Simulation summary

Formula	System	Theory	Remark	Gibbs energy of the first transition state relative to the separated reactants (Si-O forms and H transfer, 25 °C) [kJ/mol]
Si-Ge bond oxidation in an aqueous medium with H$_2$O$_2$ as the oxidizing agent (SiGe represented by a Si(SiH$_3$)$_2$(OH)-GeH$_3$ cluster)	with 3 extra water molecules treated explicitly, 1 mol L⁻¹ etchant, oxidation via a multistep mechanism	LC-ωPBE-D3(BJ)/SMD//B3LYP-D4	this method missed its lab check; in ωB97M-V/SMD it lies below a neighboring minimum, so is no barrier from that side	75.5